First-principles data

atomic Cl adsorbed on Ni/Si-terminated NiSi(111) precovered with 1.9 acac per nm², 1.54 nm² cell, acac: acetylacetonate; r2SCAN+rVV10//rev-vdW-DF2 (remark: the same calculation in rev-vdW-DF2 missed its lab check on clean surfaces); Ead (negative = bound): -3.98 eV
one Sb atom on free-standing monolayer InSe with one Se vacancy in the upper face, at the transition state for passing through; r2SCAN+rVV10; z − z_mid, with z_mid the mid-plane of the sheet: -2.27 angstrom; Bader effective charge of Sb, positive for electron loss: -0.09 e; Sb magnetic moment (Hirshfeld): 0.14 μ_B; total magnetisation: 1 μ_B; shortest Sb-Se distance: 2.54 angstrom; shortest Sb-In distance: 2.74 angstrom
C-face 4H-SiC(0001̄) with 1 ML of H in on-top sites, surface C atom (bonded to 3 Si, and to O of the adsorbate; level with the adsorbate-free surface's top heavy atom) beside reacted atomic O (turned into OH (with H from the slab, on C)), coverage 1.02 per nm²; r2SCAN ΔSCF on r2SCAN+rVV10 geometries (remark: other products may be lower); C 1s core-level binding energy (CLBE, from the surface's pre-adsorption vacuum level, aligned to one measured peak): 287.58 eV; ΔEB(C 1s) relative to the substrate line: 1.70 eV; C 1s XPS shift due to initial-state effects, measured from the substrate's own peak: 1.38 eV; final-state relaxation term in BE(C 1s) − BE(substrate C 1s): 0.32 eV
bare W(110) surface, Cl atom (in AlCl; bonded to Al) of reacted AlCl3 (split into AlCl (on W) and 2 × Cl (on W)), coverage 0.88 per nm²; r2SCAN+rVV10 (remark: other products may be lower); Cl–Al bond length: 2.10 angstrom; height h above the top non-H atom of the adsorbate-free slab: 4.1 angstrom